Simulation summary

| Compound | Symmetry | Theory | Remark | Energy of mixing from YTiGe and YTiSi in the P4/nmm structure [meV/atom] |
|---|---|---|---|---|
| Y$_{2}$Ti$_{2}$SiGe | #74 | vdW-DF-cx | doubtful: it includes the strain energy of another functional's geometry | 0.323 |